(101) surface of α-cristobalite SiO$_2$ with 4.9 NH$_2$ groups per nm², band of the rock of NH2 bonded to Si (mixed with the Si-N stretch of NH2 bonded to Si; motion of the slab's own bonds; 8 modes per cell) at the reacting site before the step N-H* + HfCl4 → N-HfCl3* + HCl, 1.6 nm² cell
functional: HSE06-D3(BJ)
remark: not checked against measurements; one of several forms of this termination
infrared band strength per cell for out-of-plane polarisation: 21 km/mol